r2SCAN+rVV10 gives rhombohedral tin disulfide [R-3m] a K/μ of 1.58, a longitudinal sound velocity of 3.86 km s⁻¹, a shear wave velocity of 2.26 km s⁻¹, a mean acoustic wave velocity of 2.51 km s⁻¹, a Debye temperature of 262 K and a minimal lattice thermal conductivity (k_min) of 0.57 W/(m K).